r2SCAN meta-GGA run on Sc3Pd3In2Sn (Amm2) finished: volume-normalized absorption cross section of a small nanosphere in water (400–700 nm) = 15 μm²/μm³, volume-normalized absorption cross section of a small nanosphere in water (700–1350 nm) = 3.6 μm²/μm³